Calculated properties

Task: estimate the ωB97M-V//ωB97X-D3(BJ) result for gaseous IrF(CO) (name: carbonylfluoroiridium) (remark: the singlet is spin-contaminated, so the true gap is probably about twice this).
Answer: electronic energy of the singlet relative to the triplet 0.21 eV

Q: What does DFT-PBEsol give for the band of the antisymmetric C-H stretch of CH3 bonded to Si (4 modes per cell) at the reacting site after the step O-H* + O-SiMe2(NMe2)* → (O)2SiMe2* + HNMe2 (earlier: SiMe2(NMe2)2 binds at O-H and loses NMe2 as HNMe2) on amorphous SiO₂ surface model (OH coverage = 4.1 nm⁻²) (cell covering 1.5 square nanometres) (remark: not checked against measurements; one small patch, and a learned potential made the glass; the product may have lower forms; rough, from few k-points)?
A: The infrared intensity (per cell, summed over both in-plane directions) is 3.9 km/mol.

Q: What does rev-vdW-DF2 give for an adlayer of CHC on the Si termination of TaSi₂(10-12) (1.53 nm² of surface per periodic cell) (remark: not checked against measurements; the surface itself rearranges; lies above a mixture of thinner and denser layers in rev-vdW-DF2)?
A: The mean formation energy per adsorbate (7.9 per nm², against CH4(g) and H2(g)) is 3.00 eV, the mean formation energy per adsorbate (9.8 per nm², against CH4(g) and H2(g)) is 3.23 eV and the mean formation energy per adsorbate (10.5 per nm², against CH4(g) and H2(g)) is 3.33 eV.

Task: estimate the PBEsol on rescaled r2SCAN geometries result for F at a vacancy trap on the Al sublattice of IrAl in Pm-3m (F with 8 Ir and 6 Al neighbors) (remark: not checked against measurements; the real crystal is probably full of vacancies, unlike this ideal one).
Answer: binding energy of interstitial F to the vacancy (positive if they attract, without zero-point energy) 2.08 eV and binding energy of interstitial F to the vacancy (positive if they attract, with zero-point energy from r2SCAN) 2.11 eV

Task: estimate the r2SCAN-D4/SMD//B3LYP-D4 result for the aqueous cleavage of the Si-O bond of Si(OSiH3)3-OH (a cluster model of SiO2) by water (helped by H3PO4) (3 further explicit waters, etchant at 1 mol/L, associative path) (remark: this method missed its lab check; the change with temperature is unreliable).
Answer: log10 of the Eyring rate per bond in s⁻¹ (80 °C, 1 mol/L of etchant) 1.1 and log10 of the Eyring rate per bond in s⁻¹ (160 °C, 1 mol/L of etchant) 1.1

Task: estimate the ωB97M-V//ωB97X-D3(BJ) result for the dissociative attachment of a free electron to C₂F₃Br (gas phase, products CFBrCF⁻ and F) (parent molecule: bromotrifluoroethylene) (remark: not checked against measurements).
Answer: thermochemical threshold energy at 0 K 2.83 eV

Q: What does rev-vdW-DF2 give for I in place of one Ti atom 4.2 Å below the Si-terminated C49-TiSi2(021) surface (axes a < c < b) (remark: this method missed its lab check on pure metals; the real surface would probably be partly covered by its own adatoms; reference state: a host atom moved far off its site; reference state: metastable, as a structure with a displaced host atom lies over 1 eV lower)?
A: The segregation energy (from the like site 4.5 Å deep, negative if this site is favored) is 0.93 eV.

Task: estimate the DFT-r2SCAN result for a Zn atom (bonded to 4 O; 3.28 Å from the defect) at an O vacancy holding one H (charge -1; as H on metal; the missing O was bonded to 1 In and 2 Zn; nearest metals Zn at 1.9 Å, Zn at 2.3 Å, Zn at 2.9 Å, In at 2.9 Å and Zn at 3.3 Å) in amorphous mixed oxide of indium, gallium and zinc in the atomic proportions 1:1:2 (remark: such values missed their lab check; a learned potential made the glass; it may ionize in a larger cell; metals trap two of the electrons, and in HSE06 such forms are almost never as stable as charge +1; includes a lasting rearrangement of the glass).
Answer: quadrupole coupling C_Q of ⁶⁷Zn 15.8 MHz and field-gradient asymmetry η 0.83